{"formula": "Pb2SSe", "sg": "Pmm2", "case": "1.5 GPa", "xc": "r2SCAN+rVV10", "remark": "doubtful: it includes the strain energy of another functional's geometry", "H − H(P4/nmm) [meV atom⁻¹]": 3.81}